Simulation summary

clean silicon (001) surface with a 2×1 reconstruction, reaction SiH2Cl2(g) → SiHCl2* + H* (dissociative adsorption) at neighbouring atoms of two dimers in one row (bare Ge and bare Ge), 2.36 nm² surface cell
functional: r²SCAN+rVV10
zero-point correction to the activation barrier (from the adsorbed state): -0.06 eV
zero-point correction to the transition-state energy (relative to the separated reactants): -0.05 eV
zero-point correction to the adsorption energy before reaction: 0.01 eV

otherwise clean Si(001)-2x1 strained in plane by +3.0%, reaction H* + H* → H2(g) (recombinative desorption) at the two atoms of one dimer (Si-H and Si-H), 2.51 nm² surface cell
functional: r²SCAN+rVV10
zero-point correction to the activation barrier: -0.11 eV
zero-point correction to the reaction energy (to the separated products): -0.16 eV

Cl-passivated Ge(001)-(2×1), reaction GeH4(g) + Cl* → H* + GeH3Cl(g) (exchange with a surface group; the two bonds swap partners) at a surface Ge atom, 2.56 nm² surface cell
functional: r²SCAN+rVV10
zero-point correction to the activation barrier (from the adsorbed state): -0.03 eV
zero-point correction to the transition-state energy (relative to the separated reactants): 0.00 eV
zero-point correction to the adsorption energy before reaction: 0.03 eV
zero-point correction to the reaction energy (from the separated reactants to the separated products): 0.02 eV

α-cristobalite SiO2(101) with 4.9 single silanols per nm², etch step (*O)3Si(SH) + HF(g) + H2O(g) → (*O)3SiF + H2O(g) + H2S(g) (HF replacing SH, with H2O as the proton's relay), 1.63 nm² cell
functional: r²SCAN+rVV10
zero-point correction to the activation barrier (from the adsorbed state): -0.05 eV
zero-point correction to the transition-state energy (relative to the separated reactants): 0.13 eV
zero-point correction to the co-adsorption energy of both molecules before reaction: 0.18 eV
zero-point correction to the reaction energy (from the separated reactants to the separated products): -0.03 eV